Q: What does DFT-HSE06 give for Fe_Cu in Pd7Cu [Fm-3m] (site fraction 1/4)?
A: The spin polarisation near the Fermi level is -69.08 % and the largest spin moment on one atom is 3.889 μB.

Task: estimate the rev-vdW-DF2 result for a two-dimensional crystal of VSnSSe3 [Pm] (number of layers: 2) (remark: doubtful).
Answer: spin polarisation near the Fermi level 60.64 %